Calculated properties

According to HSE06 hybrid DFT, amorphous InGaZnO4 containing an O_i defect (at a site where it rests at charge 0 as a peroxide ion, with O bonded to Ga at 1.95 Å, Ga at 2.16 Å, and O bonded to Zn at 1.99 Å, Ga at 2.03 Å) (remark: a learned potential made the glass; not checked against measurements, and a related check on crystals missed; the RPA puts such levels lower in energy; one site in one model; includes a lasting rearrangement of the glass) has a transition level below conduction band (0/-2) of 0.53 eV.